[r2SCAN+rVV10] P21/c monoclinic phase of Hf0.5Zr0.5O2 with Sr dopants at 6.25% of cation sites and charge-neutralizing O vacancies at 3.12% of sites, polar-phase (111) in-plane lattice, ε_∥ = 0%, this phase in its lowest-energy epitaxial orientation, single quasirandom Hf15Zr15Sr2O62 supercell (remark: the monoclinic phase is strongly distorted): average Born effective charge of Sr = 2.66 e, average Born effective charge of Hf = 5.18 e, average Born effective charge of Zr = 5.22 e, average Born effective charge of O = -2.60 e
[r2SCAN+rVV10] tetragonal (P42/nmc) ZrO2 with Sr on 3.12% of the cation sites and compensating vacancies on 1.56% of the O sites, clamped to the polar phase's (111) plane at +1% biaxial strain, in its own lowest orientation, one quasi-random Zr31SrO63 cell: average Born effective charge of Sr = 2.59 e, average Born effective charge of Zr = 5.40 e, average Born effective charge of O = -2.70 e
[r2SCAN+rVV10] polar orthorhombic (Pca21) HfO2 with Sr on 3.12% of the cation sites and compensating vacancies on 1.56% of the O sites, (111) film at 0% biaxial strain, one quasi-random Hf31SrO63 cell: average Born effective charge of Sr = 2.65 e, average Born effective charge of Hf = 5.17 e, average Born effective charge of O = -2.59 e
[r2SCAN+rVV10] strontium-doped tetragonal ZrO2 (space group P42/nmc) with Sr on 6.25% of its cation sites and compensating vacancies on 3.12% of its O sites, polar-phase (001) in-plane lattice, ε_∥ = -2%, this phase in its lowest-energy epitaxial orientation, single quasirandom Zr30Sr2O62 supercell: average Born effective charge of Sr = 2.57 e, average Born effective charge of Zr = 5.41 e, average Born effective charge of O = -2.70 e
[r2SCAN+rVV10] P21/c monoclinic phase of HfO2 with Sr dopants at 3.12% of cation sites and charge-neutralizing O vacancies at 1.56% of sites, σ = 0, single SQS configuration, Hf31SrO63: average Born effective charge of Sr = 2.68 e, average Born effective charge of Hf = 5.11 e, average Born effective charge of O = -2.56 e
[r2SCAN+rVV10] P21/c monoclinic phase of Hf0.5Zr0.5O2 with Sr dopants at 3.12% of cation sites and charge-neutralizing O vacancies at 1.56% of sites, polar-phase (111) in-plane lattice, ε_∥ = +3%, this phase in its lowest-energy epitaxial orientation, single quasirandom Zr16Hf15SrO63 supercell: average Born effective charge of Sr = 2.67 e, average Born effective charge of Hf = 5.17 e, average Born effective charge of Zr = 5.24 e, average Born effective charge of O = -2.60 e
[r2SCAN+rVV10] strontium-doped tetragonal HfO2 (space group P42/nmc) with Sr on 6.25% of its cation sites and compensating vacancies on 3.12% of its O sites, polar-phase (111) in-plane lattice, ε_∥ = 0%, this phase in its lowest-energy epitaxial orientation, single quasirandom Hf30Sr2O62 supercell (remark: the tetragonal cell is distorted, and is tetragonal only on average): average Born effective charge of Sr = 2.59 e, average Born effective charge of Hf = 5.19 e, average Born effective charge of O = -2.60 e
[r2SCAN+rVV10] ZrO2:(Sr,Mo) in the polar Pca2₁ phase, on 3.12% and 3.12% of cation sites respectively, σ = 0, single SQS configuration, Zr30SrMoO64: average Born effective charge of Sr = 2.66 e, average Born effective charge of Zr = 5.39 e, average Born effective charge of Mo = 6.43 e, average Born effective charge of O = -2.67 e
[r2SCAN+rVV10] polar orthorhombic (Pca21) ZrO2 with Sr on 6.25% of the cation sites and compensating vacancies on 3.12% of the O sites, stress-free, one quasi-random Zr30Sr2O62 cell: average Born effective charge of Sr = 2.64 e, average Born effective charge of Zr = 5.32 e, average Born effective charge of O = -2.66 e
[r2SCAN+rVV10] P21/c monoclinic phase of HfO2 with Sr dopants at 6.25% of cation sites and charge-neutralizing O vacancies at 3.12% of sites, σ = 0, single SQS configuration, Hf30Sr2O62: average Born effective charge of Sr = 2.63 e, average Born effective charge of Hf = 5.08 e, average Born effective charge of O = -2.54 e